DFT results

DFT-HSE06 predicts that a rhombohedral ordered PbS0.6Te0.4(010) slab in R-3m (film thickness 8.7 Å) has a computed direct band gap of 1.774 eV. DFT-HSE06 predicts that monoclinic YAgS2 in P2/m has a computed direct band gap of 2.983 eV. HSE06@PBE gives trigonal ordered Al0.5Ga0.5N in P3m1 a computed direct band gap of 4.093 eV. DFT-PBEsol predicts that a cubic PdSnS(001) slab in P2_13 (film thickness 6.1 Å) (remark: doubtful: the gap is so narrow that the bands may be crossed or inverted) has a computed direct band gap of 0.421 eV. DFT-HSE06 gives the (110) surface of BaSrSi in F-43m (5.5 Å film) a computed direct band gap of 0.656 eV. sX-LDA gives the (010) surface of HPbOI in Pnma (8.3 Å film) a computed direct band gap of 3.383 eV. DFT-r2SCAN gives rhombohedral MgLu2TiO6 in R-3 a computed direct band gap of 3.849 eV. DFT-PBEsol gives an orthorhombic Cs2RbI3(100) slab in Immm (film thickness 10.6 Å) a computed direct band gap of 3.527 eV. HISS gives monoclinic TiSnS4 in P2_1/c (remark: doubtful) a computed direct band gap of 1.073 eV. HISS predicts that the (100) surface of Zr2N2O in I4/mmm (10.0 Å film) has a computed direct band gap of 4.189 eV. HISS predicts that Na2CN2 in C2/m has a computed direct band gap of 5.067 eV. DFT-HSE06 predicts that a tetragonal FrTl2Cl3(100) slab in I4/mmm (film thickness 4.7 Å) has a computed direct band gap of 4.655 eV. DFT-PBEsol gives a thin film exposing the (001) face of KHgSe (roughly 7 angstroms thick, using the ordered phase's crystallographic axes, outermost potassium atoms replaced by thallium) a computed direct band gap of 0.411 eV. DFT-HSE06 gives a tetragonal Cd2HgS2Te(100) slab in I-4m2 (film thickness 8.6 Å) a computed direct band gap of 1.604 eV. In experiments on bulk Ga2S3 (Cc), the band gap is 3.2 eV. DFT-HSE06 predicts that a monoclinic gallium sesquisulfide(010) slab in Cm (film thickness 5.5 Å) has a computed direct band gap of 2.321 eV. DFT-PBEsol gives a thin film exposing the (100) face of KGeF3 (roughly 14 angstroms thick, using the ordered phase's crystallographic axes, outermost potassium atoms replaced by sodium) a computed direct band gap of 3.372 eV.